Formula; Case; Functional; Remark; log10(r(hydroxylated SiGe)/r(SiO₂)) at 150 °C; log10(r(hydroxylated SiGe)/r(SiO₂)) at 250 °C; log10(r(hydroxylated SiGe)/r(SiO₂)) at 350 °C
Si0.5Ge0.5(100), with OH on each dimer's Si and H on its Ge, on alternate sides of the row versus amorphous SiO2 with 4.1 OH per nm²; initial uptake of Mo(CO)6 with no inhibitor, precursor gas at 10 Pa; transition-state theory on ωB97M-V//r2SCAN+rVV10 (no better than guessing on published processes); "r2SCAN+rVV10 missed its lab check on sticking probabilities; first steps on ideal surfaces, not a film's selectivity; one patch of a glass that a learned potential made; the slab has a lower form; this approach missed its lab check on selectivity"; -5.4; -4.3; -3.6